We ran r²SCAN with semicore states on an O atom (bonded to 2 In and 1 Zn at 1.87 to 2.08 Å) in low-density a-InGaZnO<sub>4</sub> model with ρ = 5.53 g·cm⁻³ (pristine, quenched model 6) (remark: such values missed their lab check; a learned potential made the glass) and found that its C_Q(¹⁷O) is 4.55 MHz.
When Ag on W's site in 2H-WSe2 [P63/mmc] is calculated with r²SCAN+rVV10 with HSE06 band edges (remark: less sure for a partly filled d or f shell; a lower state may be missing), the donor level (+/0) above E<sub>v</sub> is 0.25 eV, the donor level (+/0) below E<sub>c</sub> is 1.25 eV, the acceptor level (0/-) above E<sub>v</sub> is 0.69 eV, the acceptor level (0/-) below E<sub>c</sub> is 0.81 eV, the double acceptor level (-/2-) above E<sub>v</sub> is 1.13 eV and the double acceptor level (-/2-) below E<sub>c</sub> is 0.37 eV.
When a surface O atom (bonded to Hf, and to Mo of the adsorbate; level with the adsorbate-free surface's top heavy atom) beside the adsorbed product of the step O-H* + MoO2Cl2 → O-MoO2Cl* + HCl on amorphous HfO<sub>2</sub> surface with OH at an areal density of 6.7 nm⁻² (coverage 0.84 × 10¹⁴ cm⁻²) is calculated with HSE06 ΔSCF on r²SCAN+rVV10 geometries (remark: its lab check passed, but had no case like this; one small patch, and a learned potential made the glass; the product may have lower forms), the O 1s XPS peak position on a binding-energy scale zeroed at the adsorbate-free surface's vacuum level and calibrated with one measured line is 535.57 eV and the binding energy offset of the oxygen 1s photoemission peak from the substrate's own peak is 1.22 eV.
We ran TASK on r²SCAN geometries on hexagonal GaN (P63mc) in which O substitutes for 1.39% of the N (dopant concentration 6.1×10²⁰ cm⁻³) (neutral dopants in a periodic supercell, undoped r2SCAN lattice parameters, without SOC) (remark: the same calculation in HSE06 missed its lab check) and found that its calculated doping-induced change in the separation of the host-like conduction and valence band edges is -0.077 eV.
When N at the coincidence interface of Ru(0001) with Ta-terminated WC-type TaN(0001) (one solute atom per 1.01 nm², matched at 16:13 surface cells, rotated by 13.9°, TaN strained by 2.2% and 2.2%) is calculated with DFT-r2SCAN (remark: not checked against measurements; an idealized interface, with no sites tried inside the TaN; the host has moments that may be an artifact; the conductor would break within itself first), the E<sub>seg</sub>^FS, interstitial solute from bulk Ru to the Ru fracture surface (negative = bound) is -3.14 eV.
When InAs (space group F-43m) doped with B to 1.1×10²¹ cm⁻³ (6.25% substitution of In) (neutral dopants in a periodic supercell, lattice constants fixed at the undoped r2SCAN+rVV10 values, without SOC) is calculated with HSE06 on r²SCAN geometries (remark: not checked against measurements), the folding-corrected conduction band slope dE/dk relative to the undoped band's, at the energy one electron per dopant would fill up to is 0.93, the spectral weight of the unfolded conduction band at the hypothetical E<sub>F</sub> for n = N<sub>dopant</sub> is 82 %, the B character of the conduction band at the Fermi level corresponding to one electron per dopant is 4.5 % and the contribution of the replaced host atom to the conduction band before doping, at the Fermi level for one electron per dopant is 3.3 %.
We ran detailed balance with unit sticking on RPBE//rev-vdW-DF2 on CH3Br adsorbed on Mo/N-terminated β-Mo2N(001) (remark: the same calculation in rev-vdW-DF2 missed its lab check on binding energies) and found that its log10 of the rate constant for desorption in s⁻¹ at 200 °C is 13.3, its log10 of the rate constant for desorption in s⁻¹ at 300 °C is 13.5 and its log10 of the rate constant for desorption in s⁻¹ at 400 °C is 13.6.
We ran ωB97M-V//ωB97X-D3(BJ) on the gas-phase dissociation HfF4(PMe3) → HfF3(PMe3) + F (remark: not checked against measurements) and found that its 0 K bond dissociation energy is 6.99 eV.
When zinc blende AlN doped with 4.17% Cr on the cation sites (unstressed, disorder represented by a single Al<sub>46</sub>Cr<sub>2</sub>N<sub>48</sub> quasirandom cell) is calculated with DFT-PBEsol (remark: not checked against measurements), the lattice constant a is 4.381 Å.
When gaseous B(iPr)Cl2 (name: dichloro(isopropyl)borane) is calculated with r²SCAN-D4//ωB97X-D3(BJ), the adiabatic ionization energy (AIE) is 9.50 eV.
When C15 LaNi<sub>2</sub> [Fd-3m] (r2SCAN-relaxed structure) is calculated with r²SCAN + spin-orbit coupling, the ρλ at constant λ is 15.9 ×10⁻¹⁶ Ω m².
We ran r²SCAN+rVV10 on rescaled PBEsol geometries on the Mo impurity on the (100) surface of Cu [Fm-3m] (unreconstructed vicinal (9 -1 1) surface, steps along [011], terrace width 11.4 Å, one Mo per 7.6 Å of step length, Mo adatom attached to the step) (remark: relaxed with another moment than this method's) and found that its μ(Mo) is 3.2 μ_B.
When the reaction N2H4* + Br* → NH2NH* + HBr* on Mo(321) is calculated with r²SCAN+rVV10//rev-vdW-DF2 (remark: not checked against measurements), the energy change of the surface reaction, each species adsorbed on its own is 1.74 eV.
We ran DFT-HSE06 on arsenic substituting for oxygen in ZrO<sub>2</sub> [P4<sub>2</sub>/nmc] and found that its shortest As–O bond length, q = +7 is 1.77 Å, its off-center distance of the As dopant, charge state +7 is 1.67 Å, its shortest As–O bond length, q = +5 is 1.76 Å, its off-center distance of the As dopant, charge state +5 is 1.66 Å, its shortest As–O bond length, q = +1 is 1.91 Å and its off-center distance of the As dopant, charge state +1 is 0.44 Å.
When a C atom (bonded to O, and to 2 Si and Ti of the surface) of intact adsorbed CO on clean C54-TiSi<sub>2</sub>(001) slab (coverage 0.64 × 10¹⁴ cm⁻²) is calculated with RPBE ΔSCF on r²SCAN+rVV10 geometries (remark: not checked against measurements; the thin slab distorts; the surface is metastable, as it has a lower form), the BE(C 1s) + Φ(adsorbate-free surface) − BE(C 1s, C bonded to O in CO gas) is -8.44 eV.
We ran scalar-relativistic r²SCAN on the isolated neutral F–Sc diatomic system (ΔE = E<sub>pair</sub> − ΣE_atom, lowest electronic state identified) (remark: not checked against measurements) and found that its interatomic potential energy U(r) at r = 0.9 Å is 47.33 eV, its interatomic potential energy U(r) at r = 1 Å is 28.21 eV, its interatomic potential energy U(r) at r = 1.1 Å is 15.59 eV, its interatomic potential energy U(r) at r = 1.2 Å is 7.061 eV, its interatomic potential energy U(r) at r = 1.3 Å is 1.381 eV and its interatomic potential energy U(r) at r = 1.4 Å is -2.233 eV.